Calculations on NaInAs (space group C2/m) (+1% biaxial strain in the (001) plane, other dimensions held) with TM yield a density of states within about 0.2 eV of the Fermi level of 0.077 states/eV per atom.
With PET-OMat-S (machine-learned potential), we obtain for MgHf3N (space group Pm-3m) a bulk modulus of 139 GPa.